B$_{3}$N$_{2}$P in I$\bar{4}$m2, at 12 GPa by r2SCAN => lowest Γ-point phonon frequency excluding acoustic modes (imaginary reported as negative) 370.2 1/cm
Gd$_{3}$MoO$_{6}$ in R$\bar{3}$ by M06-SX (remark: doubtful: the run may have ended in a false, metastable or unconverged electronic or spin state) => calculated band gap 1.9 eV
TiGeO4 in I41/a by LDA (remark: without LO-TO splitting) => highest Γ-point phonon frequency 805 1/cm
Zn4S3Te in Cm by evGW0@r2SCAN => calculated band gap 2.4 eV
In2Ga2TiN5 in R3m, on the lattice of In2Ga2AlN5 by r2SCAN => calculated band gap 0.0 eV
Ta$_{10}$MoW in C2/m, +0.75% biaxial strain in the (001) plane by r2SCAN => average volume per atom 18 Å³ per atom
MgCdSTe in R3m by r2SCAN => calculated band gap 1.3 eV
Ti$_{2}$MoCu in P4/mmm by EAM (force field) (remark: doubtful: it relaxed to a cell whose proportions differ from the given one's by over 8%) => Hill shear modulus 59.23 GPa, VRH-averaged elastic modulus E 154.9 GPa, elastic modulus C$_{11}$ 190.5 GPa, elastic modulus C$_{12}$ 107.1 GPa, elastic modulus C$_{13}$ 111.7 GPa, elastic modulus C$_{33}$ 169.3 GPa
Rb2TiCl6 in P-3m1 by evGW0@r2SCAN => calculated band gap 5.4 eV
SrCa$_{2}$Ni$_{3}$Si$_{6}$ in C2/m by PBEsol => B$_{0}$ 90 GPa
V$_{2}$Rh in Fd$\bar{3}$m, on the lattice of Fe2Rh by r2SCAN => DOS near E$_{F}$ (about ±0.2 eV) 0.488 states/eV per atom
AuIrS$_{2}$ in R$\bar{3}$m, -1% uniaxial strain along [0001] by mBJ => calculated band gap 1.7 eV